Calculated properties

At the DFT (r2SCAN) level, Ga2TeS (R-3m) (+0.5% biaxial strain in the (10-10) plane) shows a length of lattice vector a of 3.931 Å, a unit cell dimension c of 19.23 Å, a density ρ of 5.762 g/cc, a mean nearest-neighbour (NN) spacing of 2.726 Å, a smallest first-neighbour distance of sulfur of 2.677 Å and a distance from S to its farthest first-shell neighbor of 2.703 Å. According to r²SCAN+rVV10, NbMo₃S₇Se (Pm) ((001)-plane biaxial strain: +1.5%) has a DOS within ~0.4 eV of EF of 0.266 states/eV per atom. According to rSCAN, BaAlSi (P6̄m2) (remark: doubtful: it includes the strain energy of another functional's geometry) has an E_f of -0.47 eV atom⁻¹. According to PBE+D3(BJ), Mg₈S₄Te₃Se (P3m1) (remark: doubtful: it includes the strain energy of another functional's geometry) has an E_f of -1.14 eV atom⁻¹. According to MACE-MPA-0 (machine-learned potential), PbGe₂Te₃ (Immm) has a V/N of 30.0 Å^3/atom. According to DFT-PBEsol, ScGa₂AlN₄ (P4̄2m) ((001)-plane biaxial strain: +0.5%) has an electron effective mass m* of 0.27 m_e. At the r²SCANh level, Ge₄SSeTe₂ (P1) shows a calculated E_gap of 1.10 eV. According to DFT-PBEsol, Si₄GeC₃ (P4̄3m) ((001)-plane biaxial strain: +2%) has a total energy per atom referenced to zero strain of 8.362 meV/atom and a ⟨σ∥⟩ (tension positive) of 5.543 GPa. According to DFT-PBEsol, Nb₂S₅ (I4/mmm) (under 6 GPa pressure) has a density ρ of 3.376 g/cc, a mean nearest-neighbour (NN) spacing of 2.256 Å, a smallest first-neighbour distance of sulfur of 2.155 Å, a distance from S to its farthest first-shell neighbor of 2.331 Å and a volume change of -27.59 %. At the DFT-PBE level, pyrite-type PtSb2 (Pa-3) (+1% biaxial strain in the (001) plane) shows a DOS within ~0.4 eV of EF of 0.220 states/eV per atom, a total energy per atom referenced to zero strain of 3.443 meV/atom and a ⟨σ∥⟩ (tension positive) of 2.249 GPa. At the DFT-PBE level, YScN₂ (P4/mmm) (uniaxial ε_[110] = +1.6%, ε⊥ = 0) (remark: without LO-TO splitting) shows a highest-frequency Γ mode without LO–TO splitting of 511 cm-1. At the hybrid DFT (HSE06) level, LaLu₂SbO₆ (R32) shows a calculated minimum vertical band gap of 1.832 eV. According to DFT-PBE, ReFeAs (P6̄2m) has a length of lattice vector a of 5.914 Å, a unit cell dimension c of 3.919 Å, a density ρ of 13.30 g/cc, a mean nearest-neighbour (NN) spacing of 2.335 Å, a smallest first-neighbour distance of iron of 2.247 Å and a distance from Fe to its farthest first-shell neighbor of 2.898 Å. According to rev-vdW-DF2, Ga₂AsBr (R3m) (+1% biaxial (0001) strain at constant perpendicular cell length) has a mean nearest-neighbour (NN) spacing of 2.575 Å, a smallest first-neighbour distance of bromine of 2.766 Å and a distance from Br to its farthest first-shell neighbor of 2.766 Å. According to DFT-PBE, RbPbF₃ (Pm3̄m) (under 2 GPa pressure) (remark: doubtful; without LO-TO splitting) has a highest-frequency Γ mode without LO–TO splitting of 253 cm-1. At the revTPSS level, YRe₂SiC (Cmcm) (ε_[001] = +1.5%, uniaxial) shows a DOS within ~0.2 eV of EF of 0.472 states/eV per atom. According to DFT-PBEsol, BaSrSnTiO₆ (F4̄3m) (under 5 GPa pressure) has a lowest zone-center optical phonon frequency (negative if imaginary) of -81.42 cm-1 and a ⟨ε∞⟩ of 5.075. According to DFT-PBEsol, Pb5Si6 (C2/c) (at 6 GPa) has a DOS within ~0.4 eV of EF of 0.455 states/eV per atom. At the DFT-PBEsol level, ordered In₀.₇₅Ga₀.₂₅P (P4̄3m) shows a length of lattice vector a of 5.766 Å, a density ρ of 4.660 g/cc and a mean nearest-neighbour (NN) spacing of 2.443 Å. At the DFT-PBE level, W4Ag3 (Fmm2) (-1.5% uniaxial strain along [001]) shows a DOS within ~0.2 eV of EF of 0.601 states/eV per atom, a total energy per atom referenced to zero strain of 2.341 meV/atom and a stress along the uniaxial loading direction (positive for tension) of -3.065 GPa. At the DFT-PBEsol level, paraelectric LiNbO₃ (ε_[11̄00] = +3%, uniaxial) shows a mean ε_trans of -0.715 %. According to vdW-DF2, K2NiF4-type La₂NiO₄ (remark: doubtful: it includes the strain energy of another functional's geometry) has an E_f of -2.90 eV atom⁻¹. According to DFT (LDA), Ruddlesden-Popper Ba₂ZrS₄ has a calculated E_gap of 0.31 eV. At the DFT-PBEsol level, ZrSiC₂ (P3m1) ((0001)-plane biaxial strain: +1.6%) shows a V/N of 13.4 Å^3/atom. At the DFT-PBE level, Al2AsSb (Pmn21) shows a harmonic mean of the directional hole effective masses of 0.336 m_e. At the GW (G0W0 from PBE) level, GaIn₂P₂As (P3m1) shows a calculated minimum vertical band gap of 1.254 eV. According to r²SCAN+rVV10, Al₅P₂As₂Sb (I4̄m2) (remark: doubtful) has a harmonic mean of the directional hole effective masses of 0.399 m_e. At the revPBE level, PbCaTi₂O₆ (R3m) shows a V/N of 12.7 Å^3/atom. At the PET-MAD-S 1.6 (machine-learned potential) level, CsSrBrCl2 (P4/mmm) shows a V/N of 38.4 Å^3/atom. According to DFT-PBEsol, GaAl₂P₂N (Imm2) has a density ρ of 3.306 g/cc, a mean nearest-neighbour (NN) spacing of 2.165 Å, a length of lattice vector a of 3.614 Å, a b of 3.663 Å, a unit cell dimension c of 15.15 Å and an avg. NN distance at the N site (4 neighbors) of 2.041 Å. At the GFN1-xTB (tight binding) level, MoSSe (P6̄m2) ((0001)-plane biaxial strain: +2%) (remark: doubtful: it relaxed to a cell whose proportions differ from the given one's by over 8%) shows a lowest zone-center optical phonon frequency (negative if imaginary) of 16.99 cm-1. According to DFT-PBE, Si (I4/mmm) (initial space group: Immm) has a density ρ of 3.199 g/cc, a mean nearest-neighbour (NN) spacing of 2.650 Å, a length of lattice vector a of 3.317 Å, a unit cell dimension c of 2.650 Å and a minimum nearest-neighbour distance for Si of 2.650 Å. Measurements on Si (diamond cubic, Fd-3m) find a density of 2329 kg/m³ (298 K).